DFT results

We ran r2SCAN on K2Hg7 [P-3m1] and found that its magnetic moment per atom is 0.0 μ_B/atom.
We ran r2SCAN+rVV10 on monoclinic AlBeF6K [No. 5] and found that its ΔE_f is -3.6 eV per atom.